Calculated properties

Calculations on La4RuCd [F-43m] (DFT-r2SCAN optimised crystal structure) with PBEsol + Boltzmann transport with a constant relaxation time (remark: the same calculation in r2SCAN missed its lab check on Hall coefficients for a constant mean free path) yield an ordinary low-field Hall coefficient RH at 295 K (negative for electrons) of -22.2 ×10⁻¹⁰ m³/C.

With r2SCAN + Boltzmann transport with a constant mean free path, we obtain for Sr3Sn5 [Cmcm] (r2SCAN-relaxed structure, b < a < c) (remark: this method missed its lab check; the bands' parts of the mean Hall coefficient nearly cancel, so unequal scattering could change even its sign) an ordinary Hall effect (OHE) coefficient in a weak a-axis magnetic field at 295 K (negative for electrons) of 2.42 ×10⁻¹⁰ m³/C, a normal Hall coefficient at 295 K (low field along b, negative for n-type conduction) of 0.865 ×10⁻¹⁰ m³/C, an ordinary weak-field Hall coefficient at 295 K with the field along the c axis (negative for electron-like carriers) of 0.049 ×10⁻¹⁰ m³/C and a direction-averaged ordinary low-field Hall coefficient RH at 295 K (negative for electrons) of 1.11 ×10⁻¹⁰ m³/C.

Calculations on La2Ni3 [Cmce] (r2SCAN structure, axes a < c < b) with LAK + Boltzmann transport with a constant mean free path (remark: the same calculation in r2SCAN missed its lab check; the mean Hall coefficient's sign depends on the scattering that is assumed) yield an ordinary Hall effect (OHE) coefficient in a weak a-axis magnetic field at 295 K (negative for electrons) of -1.31 ×10⁻¹⁰ m³/C, a normal Hall coefficient at 295 K (low field along b, negative for n-type conduction) of 1.79 ×10⁻¹⁰ m³/C, an ordinary weak-field Hall coefficient at 295 K with the field along the c axis (negative for electron-like carriers) of -3.67 ×10⁻¹⁰ m³/C and a direction-averaged ordinary low-field Hall coefficient RH at 295 K (negative for electrons) of -1.07 ×10⁻¹⁰ m³/C.

With r2SCAN + SOC + Boltzmann transport with a constant relaxation time, we obtain for Heusler Ru2NbAl (DFT-r2SCAN optimised crystal structure) (remark: the same calculation in r2SCAN missed its lab check on Hall coefficients for a constant mean free path; its Fermi surface is small, so slight doping could change this greatly; it has a gap, or nearly one, in some functional, so may be no metal) an ordinary low-field Hall coefficient RH at 295 K (negative for electrons) of -48.6 ×10⁻¹⁰ m³/C.

Calculations on SnNbS2 [P6_3/mmc] (DFT-r2SCAN optimised crystal structure) with LAK + Boltzmann transport with a constant relaxation time (remark: the same calculation in r2SCAN missed its lab check on Hall coefficients for a constant mean free path; the mean Hall coefficient's sign depends on the scattering that is assumed; so anisotropic that a polycrystal's value can lie far from the mean) yield an ordinary Hall effect (OHE) coefficient in a weak a-axis magnetic field at 295 K (negative for electrons) of 1.58 ×10⁻¹⁰ m³/C, an ordinary weak-field Hall coefficient at 295 K with the field along the c axis (negative for electron-like carriers) of -0.678 ×10⁻¹⁰ m³/C and a direction-averaged ordinary low-field Hall coefficient RH at 295 K (negative for electrons) of 0.830 ×10⁻¹⁰ m³/C.

Calculations on CaZn2Al2 [I4/mmm] (r2SCAN structure) with HSE06 + Boltzmann transport with a constant mean free path (remark: the same calculation in r2SCAN missed its lab check) yield an ordinary Hall effect (OHE) coefficient in a weak a-axis magnetic field at 295 K (negative for electrons) of 1.11 ×10⁻¹⁰ m³/C, an ordinary weak-field Hall coefficient at 295 K with the field along the c axis (negative for electron-like carriers) of 2.53 ×10⁻¹⁰ m³/C and a direction-averaged ordinary low-field Hall coefficient RH at 295 K (negative for electrons) of 1.58 ×10⁻¹⁰ m³/C.

Calculations on LuAu2In [Fm-3m] (r2SCAN structure) with r2SCAN + Boltzmann transport with a constant relaxation time (remark: this method missed its lab check on Hall coefficients for a constant mean free path; the mean Hall coefficient's sign depends on the scattering that is assumed) yield an ordinary low-field Hall coefficient RH at 295 K (negative for electrons) of -0.136 ×10⁻¹⁰ m³/C.

Calculations on B2 RhIn (DFT-r2SCAN optimised crystal structure) with HSE06 + Boltzmann transport with a constant relaxation time (remark: the same calculation in r2SCAN missed its lab check on Hall coefficients for a constant mean free path; the lattice has imaginary phonons at 295 K in one or more functionals; the mean Hall coefficient's sign depends on the scattering that is assumed) yield an ordinary low-field Hall coefficient RH at 295 K (negative for electrons) of 1.77 ×10⁻¹⁰ m³/C.

Calculations on B2 ScCu (DFT-r2SCAN optimised crystal structure) with HSE06 + Boltzmann transport with a constant mean free path (remark: the same calculation in r2SCAN missed its lab check) yield an ordinary low-field Hall coefficient RH at 295 K (negative for electrons) of 0.311 ×10⁻¹⁰ m³/C.

Calculations on RbCu4Se3 [P4/mmm] (DFT-r2SCAN optimised crystal structure) with r2SCAN + Boltzmann transport with a constant relaxation time (remark: this method missed its lab check on Hall coefficients for a constant mean free path; so anisotropic that a polycrystal's value can lie far from the mean) yield an ordinary Hall effect (OHE) coefficient in a weak a-axis magnetic field at 295 K (negative for electrons) of 12.0 ×10⁻¹⁰ m³/C, an ordinary weak-field Hall coefficient at 295 K with the field along the c axis (negative for electron-like carriers) of 3.30 ×10⁻¹⁰ m³/C and a direction-averaged ordinary low-field Hall coefficient RH at 295 K (negative for electrons) of 9.11 ×10⁻¹⁰ m³/C.

With PBEsol + Boltzmann transport with a constant mean free path, we obtain for half-Heusler LiInSn [F-43m] (r2SCAN structure) (remark: the same calculation in r2SCAN missed its lab check) an ordinary low-field Hall coefficient RH at 295 K (negative for electrons) of -13.9 ×10⁻¹⁰ m³/C.

With PBEsol + Boltzmann transport with electron-phonon scattering, we obtain for L10 TiGa [P4/mmm] (remark: the same calculation in r2SCAN missed its lab check on Hall coefficients for a constant mean free path) an ordinary Hall effect (OHE) coefficient in a weak a-axis magnetic field at 295 K (negative for electrons) of -0.377 ×10⁻¹⁰ m³/C, an ordinary weak-field Hall coefficient at 295 K with the field along the c axis (negative for electron-like carriers) of -0.415 ×10⁻¹⁰ m³/C, a direction-averaged ordinary low-field Hall coefficient RH at 295 K (negative for electrons) of -0.390 ×10⁻¹⁰ m³/C and a phonon-limited Hall mobility at 295 K from direction-averaged transport coefficients of 2.6 cm² V⁻¹ s⁻¹.

With HSE06 + Boltzmann transport with a constant mean free path, we obtain for LaMgSi2 [I41/amd] (r2SCAN structure) (remark: the same calculation in r2SCAN missed its lab check; so anisotropic that a polycrystal's value can lie far from the mean) an ordinary Hall effect (OHE) coefficient in a weak a-axis magnetic field at 295 K (negative for electrons) of -2.86 ×10⁻¹⁰ m³/C, an ordinary weak-field Hall coefficient at 295 K with the field along the c axis (negative for electron-like carriers) of -4.20 ×10⁻¹⁰ m³/C and a direction-averaged ordinary low-field Hall coefficient RH at 295 K (negative for electrons) of -3.30 ×10⁻¹⁰ m³/C.

Calculations on NbRuP [Pnma] (r2SCAN-relaxed structure, b < a < c) with LAK + Boltzmann transport with a constant mean free path (remark: the same calculation in r2SCAN missed its lab check; so anisotropic that a polycrystal's value can lie far from the mean) yield an ordinary Hall effect (OHE) coefficient in a weak a-axis magnetic field at 295 K (negative for electrons) of 9.05 ×10⁻¹⁰ m³/C, a normal Hall coefficient at 295 K (low field along b, negative for n-type conduction) of -5.13 ×10⁻¹⁰ m³/C, an ordinary weak-field Hall coefficient at 295 K with the field along the c axis (negative for electron-like carriers) of -7.72 ×10⁻¹⁰ m³/C and a direction-averaged ordinary low-field Hall coefficient RH at 295 K (negative for electrons) of -1.27 ×10⁻¹⁰ m³/C.

Calculations on Sr2Au6Ga3 [R-3c] (DFT-r2SCAN optimised crystal structure) with HSE06 + Boltzmann transport with a constant relaxation time (remark: the same calculation in r2SCAN missed its lab check on Hall coefficients for a constant mean free path) yield an ordinary Hall effect (OHE) coefficient in a weak a-axis magnetic field at 295 K (negative for electrons) of -13.3 ×10⁻¹⁰ m³/C, an ordinary weak-field Hall coefficient at 295 K with the field along the c axis (negative for electron-like carriers) of -6.17 ×10⁻¹⁰ m³/C and a direction-averaged ordinary low-field Hall coefficient RH at 295 K (negative for electrons) of -10.9 ×10⁻¹⁰ m³/C.

Calculations on YVB4 [Pbam] (r2SCAN-optimized geometry with lattice parameters c < a < b) with PBEsol + Boltzmann transport with a constant mean free path (remark: the same calculation in r2SCAN missed its lab check; so anisotropic that a polycrystal's value can lie far from the mean) yield an ordinary Hall effect (OHE) coefficient in a weak a-axis magnetic field at 295 K (negative for electrons) of -26.9 ×10⁻¹⁰ m³/C, a normal Hall coefficient at 295 K (low field along b, negative for n-type conduction) of -18.3 ×10⁻¹⁰ m³/C, an ordinary weak-field Hall coefficient at 295 K with the field along the c axis (negative for electron-like carriers) of 26.9 ×10⁻¹⁰ m³/C and a direction-averaged ordinary low-field Hall coefficient RH at 295 K (negative for electrons) of -6.11 ×10⁻¹⁰ m³/C.

Calculations on B1 YP (DFT-r2SCAN optimised crystal structure) with HSE06 + Boltzmann transport with a constant relaxation time (remark: the same calculation in r2SCAN missed its lab check on Hall coefficients for a constant mean free path; its Fermi surface is small, so slight doping could change this greatly) yield an ordinary low-field Hall coefficient RH at 295 K (negative for electrons) of -47.0 ×10⁻¹⁰ m³/C.

With LAK + Boltzmann transport with a constant relaxation time, we obtain for LiMg2Ga [Fm-3m] (DFT-r2SCAN optimised crystal structure) (remark: the same calculation in r2SCAN missed its lab check on Hall coefficients for a constant mean free path) an ordinary low-field Hall coefficient RH at 295 K (negative for electrons) of 5.79 ×10⁻¹⁰ m³/C.

With r2SCAN + SOC + Boltzmann transport with a constant mean free path, we obtain for Mo6SbS8 [R-3] (DFT-r2SCAN optimised crystal structure) (remark: the same calculation in r2SCAN missed its lab check; a component's sign depends on the scattering that is assumed; so anisotropic that a polycrystal's value can lie far from the mean) an ordinary Hall effect (OHE) coefficient in a weak a-axis magnetic field at 295 K (negative for electrons) of 4.09 ×10⁻¹⁰ m³/C, an ordinary weak-field Hall coefficient at 295 K with the field along the c axis (negative for electron-like carriers) of 8.26 ×10⁻¹⁰ m³/C and a direction-averaged ordinary low-field Hall coefficient RH at 295 K (negative for electrons) of 5.48 ×10⁻¹⁰ m³/C.

Calculations on MgCd [Pmma] (axes b < a < c) with r2SCAN + Boltzmann transport with electron-phonon scattering (remark: this method missed its lab check on Hall coefficients for a constant mean free path) yield an ordinary Hall effect (OHE) coefficient in a weak a-axis magnetic field at 295 K (negative for electrons) of 0.139 ×10⁻¹⁰ m³/C, a normal Hall coefficient at 295 K (low field along b, negative for n-type conduction) of 0.640 ×10⁻¹⁰ m³/C, an ordinary weak-field Hall coefficient at 295 K with the field along the c axis (negative for electron-like carriers) of 1.59 ×10⁻¹⁰ m³/C, a direction-averaged ordinary low-field Hall coefficient RH at 295 K (negative for electrons) of 0.791 ×10⁻¹⁰ m³/C and a phonon-limited Hall mobility at 295 K from direction-averaged transport coefficients of 12 cm² V⁻¹ s⁻¹.

Calculations on LaNiBN [P4/nmm] (DFT-r2SCAN optimised crystal structure) with LAK + Boltzmann transport with a constant mean free path (remark: the same calculation in r2SCAN missed its lab check) yield an ordinary Hall effect (OHE) coefficient in a weak a-axis magnetic field at 295 K (negative for electrons) of -2.59 ×10⁻¹⁰ m³/C, an ordinary weak-field Hall coefficient at 295 K with the field along the c axis (negative for electron-like carriers) of -0.040 ×10⁻¹⁰ m³/C and a direction-averaged ordinary low-field Hall coefficient RH at 295 K (negative for electrons) of -1.74 ×10⁻¹⁰ m³/C.

With r2SCAN + SOC + Boltzmann transport with a constant mean free path, we obtain for K3Hg11 [Immm] (r2SCAN-relaxed structure, a < b < c) (remark: the same calculation in r2SCAN missed its lab check; the mean Hall coefficient's sign depends on the scattering that is assumed) an ordinary Hall effect (OHE) coefficient in a weak a-axis magnetic field at 295 K (negative for electrons) of -4.43 ×10⁻¹⁰ m³/C, a normal Hall coefficient at 295 K (low field along b, negative for n-type conduction) of 8.23 ×10⁻¹⁰ m³/C, an ordinary weak-field Hall coefficient at 295 K with the field along the c axis (negative for electron-like carriers) of -0.055 ×10⁻¹⁰ m³/C and a direction-averaged ordinary low-field Hall coefficient RH at 295 K (negative for electrons) of 1.25 ×10⁻¹⁰ m³/C.

With PBEsol + Boltzmann transport with a constant mean free path, we obtain for LaIr2As2 [P4/nmm] (r2SCAN structure) (remark: the same calculation in r2SCAN missed its lab check) an ordinary Hall effect (OHE) coefficient in a weak a-axis magnetic field at 295 K (negative for electrons) of 0.966 ×10⁻¹⁰ m³/C, an ordinary weak-field Hall coefficient at 295 K with the field along the c axis (negative for electron-like carriers) of 4.75 ×10⁻¹⁰ m³/C and a direction-averaged ordinary low-field Hall coefficient RH at 295 K (negative for electrons) of 2.23 ×10⁻¹⁰ m³/C.

With LAK + Boltzmann transport with a constant relaxation time, we obtain for rock salt ZrC [Fm-3m] (DFT-r2SCAN optimised crystal structure) (remark: the same calculation in r2SCAN missed its lab check on Hall coefficients for a constant mean free path; the mean Hall coefficient's sign depends on the scattering that is assumed) an ordinary low-field Hall coefficient RH at 295 K (negative for electrons) of -1.87 ×10⁻¹⁰ m³/C.